Simulation summary

crystal; symmetry; case; theory; remark; result
Zr5MoCu2; I4/mmm; -; PBEsol; -; formation energy per atom -0.03 eV per atom
Ge8SiC7; No. 156; P = 1 GPa; LDA; -; DOS within ~0.4 eV of EF 0.235 states/eV per atom
RbB3S5; No. 1; using the KB3S5 cell parameters; BLYP+D3(BJ); doubtful; harmonic mean of the directional hole effective masses 2.537 m0
NiCo2TiSi5; No. 156; -; MS2; -; DOS within ~0.2 eV of EF 0.389 states/eV per atom